We ran DFT-r2SCAN on Ti<sub>4</sub>CrTe<sub>2</sub> (#140) and found that its maximum local magnetic moment is 0.54 μB, its magnetisation μ<sub>0M</sub> is 0.00 T, its unsigned degree of spin polarisation at E<sub>F</sub> is 0.00 % and its magnetic energy difference ΔE = E<sub>other</sub> − E<sub>FM</sub> (lowest-energy other order) is -4 meV per magnetic atom.